DFT results

CH3N(CH2)CH2/RhAl(110) with mixed Al/Rh termination was studied in rev-vdW-DF2, where its d_min(C–Rh), adsorbate C to surface Rh equals 2.15 angstrom, its d_min(N–Al), adsorbate N to surface Al equals 2.01 angstrom and its d_max(C-N) within the adsorbate equals 1.50 angstrom.
Within rev-vdW-DF2, Rh(CH2CHCH2)3 on CO/Rh(111) at a precoverage of 5.7 CO/nm² (supercell area of 1.57 nm²) is found to have a d_min(C–Rh), adsorbate C to surface Rh of 2.12 angstrom, a d_max(Rh-C) within the adsorbate of 2.46 angstrom and a d_max(C-C) within the adsorbate of 1.46 angstrom.